Computed values

Bi2HfS5 in Pnma, #62
functional: DFT-HSE06
calculated minimum vertical gap between the valence and conduction bands: 1.76 eV
calculated E_gap with SO coupling: 1.04 eV